HISS predicts that an As dangling bond (backed by one Al, one Ga and one In) with O in place of the As near the interface of Al2O3 on As-terminated In0.5Ga0.5As(001) (0.8 Å inside In₀.₅Ga₀.₅As from interface 2, where its bottom As-terminated (001) surface meets Al₂O₃) (remark: one site in one model; the same calculation in HSE06 missed its lab check) has an E(0/-2) − EV, with EV of In₀.₅Ga₀.₅As of 0.42 eV.